Computed values

At the ωB97X-V level, the transition state for gas-phase ligand exchange between MoCl4 and SiH2Cl2 to give MoHCl3 and SiHCl3 (triplet path) shows a net spin population on the first reactant fragment of 1.95.